According to r2SCAN+rVV10, interstitial H at the coincidence interface of Al-terminated θ-CuAl2(001) with two sheets of graphene (most stable site, one solute atom per 1.08 nm², matched at 3:20 surface cells, rotated by 15°, graphene strained by 3.5% and -0.4%) (remark: an idealized interface, with no sites tried inside the graphene) has a shortest H-Al distance from the solute of 1.74 Å and a Voronoi volume of the H solute of 15.0 Å³.